First-principles data

Task: estimate the OFR2 result for Ag$_{10}$Te$_{4}$SeS (#5) (remark: doubtful: it includes the strain energy of another functional's geometry).
Answer: energy of mixing from Ag5Te2Se and Ag5Te2S in the C2/c structure 0.005 meV/atom

Task: estimate the vdW-DF3-opt1 result for Ru substituting for Pd (Ru$_{\mathrm{Pd}}$) in pyrite-type palladium pernitride (#205) (1 in 16) (remark: doubtful: it includes the strain energy of another functional's geometry).
Answer: substitution energy 0.0 eV

Q: What does r2SCAN meta-GGA give for VH$_{4}$O$_{2}$ICl (#8) (remark: not the ground state; doubtful: the cell and its end members may not have kept one structure)?
A: The energy of mixing from VH4O2Cl2 and VH4O2I2 in the C2/m structure is 16.72 meV/atom.

Task: estimate the PBE0-1/3 result for a neutral Hg vacancy (V$_{\mathrm{Hg}}$) (site 1 of 3) in pinchite (Hg$_{5}$O$_{4}$Cl$_{2}$) (44-atom cell) (remark: doubtful).
Answer: calculated widest gap near the Fermi level 1.727 eV

Q: What does r2SCAN meta-GGA give for the NdTiGe (001) surface (#129) (7.8 Å film)?
A: The density of states within about 0.2 eV of the Fermi level is 1.190 states/eV per atom, the spin polarisation near the Fermi level is 64.42 % and the largest spin moment on one atom is 3.280 μB.

Q: What does HSE06 hybrid DFT give for a neutral B-on-Al antisite defect (B$_{\mathrm{Al}}$) in GaAlBN$_{3}$ (#9) (36-atom cell)?
A: The calculated widest gap near the Fermi level is 5.094 eV and the calculated gap between filled and empty levels is 5.094 eV.

Q: What does HSE06 hybrid DFT give for the (100) surface of Cu2FeSnS4 (I-42m) (13.5 Å film) (remark: not the ground state)?
A: The ionization potential is 5.8 eV.

Q: What does DFT (PBEsol) give for HfZr$_{3}$Cr$_{2}$Mn$_{6}$ (#160)?
A: The calculated band gap is 0.0 eV.

Q: What does PBEsol+D3 give for Zn substituting for Al (Zn$_{\mathrm{Al}}$) (site 1 of 2) in GaAl$_{5}$P$_{6}$ (#157) (1 in 15)?
A: The calculated widest gap near the Fermi level is 1.556 eV and the calculated gap between filled and empty levels is 0.000 eV.

Q: What does r2SCAN meta-GGA give for Mo$_{2}$GaC MAX phase?
A: The density of states within about 0.2 eV of the Fermi level is 0.537 states/eV per atom.

Q: What does HSE06 hybrid DFT give for the (110) surface of HfRuSb (F-43m) (4.4 Å film) (remark: doubtful: it includes the strain energy of another functional's geometry)?
A: The surface energy is 1.5 J/m².

Q: What does r2SCAN meta-GGA give for the Pd$_{4}$Te (010) surface (#43) (13.2 Å film)?
A: The work function is 4.7 eV.

Q: What does vdW-DF-cx give for the CrWN$_{2}$ (11$\bar{2}$0) surface (#160) (4.3 Å film) (remark: not the ground state)?
A: The work function is 4.1 eV.

Q: What does SevenNet-0 (machine-learned potential) give for Mn$_{4}$FeNi$_{3}$Ge$_{4}$ (#44)?
A: The formation energy is -0.2 eV per atom.

Task: estimate the DFT (PBEsol) result for In substituting for Al (In$_{\mathrm{Al}}$) in Hf$_{3}$AlN (#63) (1 in 6).
Answer: substitution energy 0.5 eV

Q: What does HSE06 hybrid DFT give for N substituting for O (next to 2 Sc) in La3ScO6 (Amm2) (1 in 18)?
A: The lattice constant a is 3.934 Å, the lattice constant b is 9.456 Å, the lattice constant c is 8.446 Å, the mean distance from the doped site to its 2 nearest neighbours is 2.108 Å and the change in volume per atom is 0.660 %.